First-principles data

Within scalar-relativistic CCSD(T), the yttrium–lanthanum neutral-atom pair in isolation (lowest electronic state found, head-on collision, by centre-of-mass energy) (remark: not checked against measurements) is found to have a distance of closest approach at 1 eV of 2.160 Å, a distance of closest approach at 3 eV of 2.046 Å, a distance of closest approach at 10 eV of 1.837 Å, a distance of closest approach at 30 eV of 1.574 Å, a distance of closest approach at 100 eV of 1.262 Å and a distance of closest approach at 300 eV of 0.976 Å.
One H2 molecule in amorphous SiOₓ with x = 1.5 (modelled as Si44O66) (at one cell's bottleneck, in a ring of 6 Si and 6 O atoms, centred 2.23 Å from the nearest atom of the undisturbed glass, closest contact H to O 2.46 Å) was studied in transition-state theory on r2SCAN+rVV10 (remark: not checked against measurements; the glass is a bond-switching model; uncertain by an order of magnitude or more; a real film may be far more permeable), where its log_10 of the 25 °C dilute-gas permeability through that cell, expressed in mol s⁻¹ m⁻¹ Pa⁻¹ equals -19.3, its log_10 of the 200 °C dilute-gas permeability through that cell, expressed in mol s⁻¹ m⁻¹ Pa⁻¹ equals -16.9, its log_10 of the 400 °C dilute-gas permeability through that cell, expressed in mol s⁻¹ m⁻¹ Pa⁻¹ equals -15.7 and its log_10 of the 900 °C dilute-gas permeability through that cell, expressed in mol s⁻¹ m⁻¹ Pa⁻¹ equals -14.3.